First-principles data

Ta2Cr in I4/mmm by LDA → volume 15.1 Å³ per atom
Ru3AgCo3 in R3m by PBEsol → volume 12.6 Å³ per atom